Simulation summary

compound, symmetry, case, theory, remark, formation energy E_f [eV]
SnGe₂SSe₂, "P1, No. 1", "neutral antisite S on the Se sublattice (site 4 of 4), 36-atom supercell, referenced to the pure elements", WC, doubtful: it includes the strain energy of another functional's geometry, 0.0
TiW₂MoAl₁₂, "Pmm2, No. 25", "neutral O at an interstitial site, 32-atom supercell, referenced to the pure elements", HSE06 hybrid DFT, doubtful: it includes the strain energy of another functional's geometry, -1.4
IrWO5, Amm2, "neutral O vacancy (next to 1 Ir and 1 W), 28-atom cell, from the pure elements", MS0, doubtful: it includes the strain energy of another functional's geometry, 3.8
Nb₂V₃Al, "R3̄m, No. 166", "neutral antisite Nb on the Al sublattice, 24-atom supercell, referenced to the pure elements", MACE-MPA-0 (machine-learned potential), -, 1.2
Mg₃CdZn₂Se₆, "Cm, No. 8", "neutral antisite Cd on the Zn sublattice (site 2 of 2), 36-atom supercell, referenced to the pure elements", DFT (PBEsol), -, 0.1
Nb₂CuSn, "P4/mmm, No. 123", "neutral missing Sn atom, 32-atom supercell, referenced to the pure elements", optPBE-vdW, doubtful: it includes the strain energy of another functional's geometry, 2.8
Al₇As₆Sb, "R3m, No. 160", "neutral missing As atom (site 1 of 6), 42-atom supercell, referenced to the pure elements", HSE06 hybrid DFT, doubtful: it includes the strain energy of another functional's geometry, 4.5
Ba₂MgAu₄Zn₃, "P4̄m2, No. 115", "neutral missing Zn atom (4-fold site), 30-atom supercell, referenced to the pure elements", PET-OMAD-S (machine-learned potential), -, 0.9
In₄Al₄As₃Sb₅, "Cm, No. 8", "neutral antisite As on the Al sublattice (next to 1 As and 3 Sb), 32-atom supercell, referenced to the pure elements", PET-MAD-S 1.6 (machine-learned potential), -, 1.7
ordered Mg₀.₅Zn₀.₅Te, "Pnma, No. 62", "neutral missing Te atom (next to 1 Mg and 3 Zn), 32-atom supercell, referenced to the pure elements", r2SCAN meta-GGA, -, 3.0
Ta₂W₂Mo₃P₇, "P3m1, No. 156", "neutral Ta self-interstitial, 56-atom supercell, referenced to the pure elements", DFT (PBEsol), -, 6.5
Sn₄S₅, "I4/m, No. 87", "neutral missing S atom (5-fold site), in the sulfur-rich limit, using a cell of 36 atoms", MACE-MPA-0 (machine-learned potential), -, 0.6
GaAl₂PSb₂, "P1, No. 1", "neutral antisite P on the Sb sublattice (site 2 of 4), 24-atom supercell, referenced to the pure elements", r2SCAN+D3(BJ), doubtful: it includes the strain energy of another functional's geometry, -0.7
ThS2, Fm-3m, "neutral S vacancy, 48-atom cell, S-rich", MACE-MPA-0+D3(BJ) (machine-learned potential), -, 3.1
BeZn₃SeTe₃, "Cm, No. 8", "neutral antisite Se on the Te sublattice (next to 4 Zn), 32-atom supercell, referenced to the pure elements", r2SCAN meta-GGA, -, -0.6
Ca₂Pt₃PdSi₄, "C222, No. 21", "neutral missing Pt atom (5-fold site), 30-atom supercell, referenced to the pure elements", PET-OMat-S (machine-learned potential), -, 3.0
Zr₄NiSi₄, "C2/m, No. 12", "neutral missing Zr atom (next to 3 Ni, 6 Si and 5 Zr), 27-atom supercell, referenced to the pure elements", OFR2, doubtful: it includes the strain energy of another functional's geometry, 3.9
thallium trichlorostannate, "R3̄, No. 148", "neutral antisite Tl on the Sn sublattice, 30-atom supercell, referenced to the pure elements", HSE06 hybrid DFT, doubtful: it includes the strain energy of another functional's geometry, 0.6
MgIr3, I4/mmm, "neutral Mg vacancy, 32-atom cell, Ir-rich", DFT (PBEsol), -, 2.2
Ba₂SnTiO₆, "Fm3̄m, No. 225", "neutral antisite Sn on the Ti sublattice, 40-atom supercell, referenced to the pure elements", r2SCAN+rVV10, doubtful: it includes the strain energy of another functional's geometry, 4.6
ZrPd6Au2, C2/m, "neutral Pd vacancy (next to 3 Au and 9 Pd), 36-atom cell, from the pure elements", r2SCAN meta-GGA, -, 1.4
KBa₃Nb₄O₁₂, "P4/mmm, No. 123", "neutral missing Nb atom, 40-atom supercell, referenced to the pure elements", DFT (PBEsol), doubtful, 4.1
In₃Ga₄AsSb₆, "P1, No. 1", "neutral missing In atom (site 3 of 3), 28-atom supercell, referenced to the pure elements", r2SCAN meta-GGA, -, 2.4
Ti₅TaC₅, "P1̄, No. 2", "neutral missing C atom (site 2 of 3), 33-atom supercell, referenced to the pure elements", r2SCAN+rVV10+SOC, doubtful: it includes the strain energy of another functional's geometry, 2.4